Task: estimate the rev-vdW-DF2//r2SCAN+rVV10 result for the reaction Al* + F* + Ga(NMe2)3(g) → Al(NMe2)* + GaF(NMe2)2(g) at the added Al atom (originally bonded to 5 F) on alpha-AlF3 (01-12) slab with one surplus AlF3 formula unit on the surface (periodic surface cell, 1.92 nm² in area) (remark: not checked against measurements).
Answer: reaction energy of the ligand's uptake -0.37 eV

Task: estimate the r2SCAN+rVV10 result for the reaction Zr* + F* + Ga(NMe2)3(g) → Zr(NMe2)* + GaF(NMe2)2(g) at a top Zr atom (originally bonded to 6 F) on ZrF4 (β polymorph), (100) surface (periodic surface cell, 1.54 nm² in area) (remark: not checked against measurements).
Answer: reaction energy of the ligand's uptake -0.11 eV

Q: What does RPBE//r2SCAN+rVV10 give for the reaction Ni(OiPr)* + Cl* + iPrOH(g) → Ni(OiPr)2* + HCl(g) at a top Ni atom (originally bonded to 5 Cl) on NiCl2(10-14) facet (periodic surface cell, 1.44 nm² in area) (remark: not checked against measurements)?
A: The reaction energy of the ligand's uptake is 1.19 eV.

Q: What does r2SCAN+rVV10 give for the reaction Co* + Cl* + Hhfac(g) → Co(hfac)* + HCl(g) at a top Co atom (originally bonded to 5 Cl) on CoCl2(10-14) facet (periodic surface cell, 1.49 nm² in area) (remark: not checked against measurements)?
A: The reaction energy of the ligand's uptake is 0.37 eV.